Computed values

| crystal | symmetry | theory | volume [Å³ per atom] |
|---|---|---|---|
| La$_{2}$PtCu$_{2}$ | C2/m, monoclinic | DFT-r2SCAN | 23.2 |
| C14H12Cl2CuN4S2 | P21 | r2SCAN+rVV10 | 10.9 |
| CaScZrIr$_{2}$ | I-4m2, tetragonal | DFT-r2SCAN | 22.0 |
| Cu$_{2}$MnZrS$_{4}$ | I-42m, tetragonal | DFT-r2SCAN | 20.3 |
| MgFe3B2 | P6422 | DFT-r2SCAN | 10.4 |
| Ca$_{2}$ScRh$_{7}$As$_{3}$ | I-4m2, tetragonal | DFT-r2SCAN | 17.3 |
| NaTl$_{2}$SrBr$_{5}$ | Cmc2$_{1}$, orthorhombic | r2SCAN+rVV10 | 33.0 |
| CaLa$_{2}$PtO$_{6}$ | P2$_{1}$/c, monoclinic | DFT-r2SCAN | 13.8 |
| Zn$_{2}$GaO$_{2}$N | Cmc2$_{1}$, orthorhombic | DFT-r2SCAN | 11.7 |
| Au$_{2}$SnTe$_{3}$ | P-3m1, trigonal | r2SCAN+rVV10 | 25.8 |
| Sc$_{5}$Ir$_{2}$ | C2/c, monoclinic | DFT-r2SCAN | 21.2 |
| Ba$_{2}$Pd$_{3}$In$_{4}$Sn | P-4m2, tetragonal | DFT-r2SCAN | 25.8 |
| MgRuB | Cmcm, orthorhombic | DFT-r2SCAN | 12.9 |
| YZrPd$_{6}$ | P4/mmm, tetragonal | DFT-r2SCAN | 16.5 |
| Y$_{8}$As$_{3}$TeSe$_{4}$ | R-3m, rhombohedral | r2SCAN+rVV10 | 24.7 |
| ZrAg2 | Cmcm | DFT-r2SCAN | 18.8 |